DFT results

HSE06 on r2SCAN geometries predicts that an O atom (bonded to 3 In and 1 Zn at 1.96 to 2.50 Å) in amorphous mixed oxide of indium, gallium and zinc in the atomic proportions 2:1:2 (melt-quench model no. 7, without defects) (remark: such values missed their lab check; a learned potential made the glass; the sign means little, as η is near 1) has an oxygen-17 quadrupolar coupling C_Q of -1.28 MHz.